Q: What does HSE06-D3(BJ)//r²SCAN+rVV10 give for the reaction HfCl4 → HfCl3* + Cl* at a full inhibitor layer of butyl(dimethylamino)dimethylsilane (bound by SiMe2(nBu)(NMe2) + H* → SiC6H15* + C2H7N; 2.5 per nm²), less one molecule per cell, on non-crystalline HfO2 with 6.7 surface OH groups per square nanometer (1.19 nm² of surface per supercell) (remark: not checked against measurements; one patch of a glass that a learned potential made)?
A: The reaction energy from the separated reactants to the adsorbed products is -1.40 eV.

Task: estimate the optB88-vdW//r²SCAN+rVV10 result for the reaction C10H23OSi* + H* → C10H24OSi at a full inhibitor layer of (dimethylamino)dimethyl(octyl)silane (bound by SiMe2(nOct)(NMe2) + H* → SiC10H23* + C2H7N; 2.8 per nm²) on non-crystalline SiO2 with 4.1 surface OH groups per square nanometer (1.45 nm² of surface per supercell) (remark: r2SCAN+rVV10 missed its lab check on layers' densities and losses; one patch of a glass that a learned potential made; the slab has a lower form).
Answer: energy change of reaction, with the products still adsorbed 1.68 eV, reaction energy with products at infinite separation 3.30 eV and desorption energy of the gaseous by-product 1.62 eV

Task: estimate the optB88-vdW//r²SCAN+rVV10 result for the reaction Ru(chd)(CO)3 → Ru(chd)(CO)2* + CO* (Ru(chd)(CO)3 = tricarbonyl(1,3-cyclohexadiene)ruthenium) at a full inhibitor layer of 3-hexyne (bound by hexyne → C6H9* + ½ H2; 2.8 per nm²) on TiN(100) (clean surface) (1.78 nm² of surface per supercell) (remark: not checked against measurements).
Answer: reaction energy from the separated reactants to the adsorbed products 0.44 eV